* NbMoS4 [Pm, No. 6]: optB88-vdW electronic density of states near the Fermi level (within about 0.2 eV) 0.507 states/eV per atom
* ZrSi3C2Ge2 [P3m1, No. 156], at p = 15 GPa: r2SCAN electronic density of states near the Fermi level (within about 0.2 eV) 0.263 states/eV per atom
* Nb4TiN5 [I4/mmm, No. 139], biaxially strained by +1% in the (100) plane: r²SCAN+D3(BJ) (remark: doubtful) electronic density of states near the Fermi level (within about 0.2 eV) 0.424 states/eV per atom
* barium disilicide [P6/mmm, No. 191]: r²SCAN+D3(BJ) electronic density of states near the Fermi level (within about 0.2 eV) 0.571 states/eV per atom
* Rb2WBr6 [Fm-3m, No. 225]: PBE electronic density of states near the Fermi level (within about 0.2 eV) 1.264 states/eV per atom, arithmetic mean of the Voigt and Reuss shear moduli 4.82 GPa, modulus of elasticity (Hill average) 12.45 GPa, elastic constant C11 14.47 GPa, elastic constant C12 7.74 GPa, elastic constant C44 6.12 GPa
* KWN2F [P4/mmm, No. 123], constrained to the RbWN2F lattice: PBE electronic density of states near the Fermi level (within about 0.2 eV) 0.353 states/eV per atom
* ReSSe, 2D sheet, constrained to the WSSe lattice: r2SCAN electronic density of states near the Fermi level (within about 0.2 eV) 1.300 states/eV per atom
* Mg2MoN2Cl [P-6m2]: PW91 electronic density of states near the Fermi level (within about 0.2 eV) 0.432 states/eV per atom
* Ru2Cu3 [R-3m, No. 166], (0001) in-plane biaxial strain of -1.5%, no out-of-plane cell relaxation: LAK electronic density of states near the Fermi level (within about 0.2 eV) 0.722 states/eV per atom
* TiRu [Pm-3m, No. 221], constrained to the TiFe lattice: PBEsol electronic density of states near the Fermi level (within about 0.2 eV) 0.262 states/eV per atom, avg. Fermi velocity vF 7.956 10⁵ m/s
* fcc tantalum: WC electronic density of states near the Fermi level (within about 0.2 eV) 1.244 states/eV per atom, avg. Fermi velocity vF 5.511 10⁵ m/s
* NbWCo4 [F-43m], -2.25% uniaxial strain along [110], other dimensions held: PBEsol electronic density of states near the Fermi level (within about 0.2 eV) 1.653 states/eV per atom, largest atomic spin magnetic moment 0.017 μB, uniaxial stress (tension positive) -11.52 GPa, spin polarization P close to the Fermi level -4.80 %